When the band of the Ge-H stretch of GeH bonded to Ge and two Si (one mode per cell) at the reacting site before the step Cl* + H* → HCl(g) (at two bonded surface atoms (Ge-Cl and Ge-H)) on otherwise H-terminated Si(110) (A_cell = 1.3 nm²) is calculated with rev-vdW-DF2 (remark: not checked against measurements), the infrared intensity (per cell, field normal to the surface) is 11 km/mol.
When V on Si's site in zinc-blende GeSi (space group F-43m) (ordered model, charge -1, 2 unpaired electrons, no free-carrier scattering, 1e20 defects/cm³) is calculated with r2SCAN + T-matrix and Boltzmann transport (remark: this method missed its lab check on dopants that give free carriers; leaves out scattering by the defect's spin or reorientation; the real, disordered material conducts heat much less well), the lattice thermal conductivity at 300 K (with only the defect's mass change) is 113 W/(m K) and the lattice thermal conductivity at 300 K (with only the defect's force-constant change) is 53.5 W/(m K).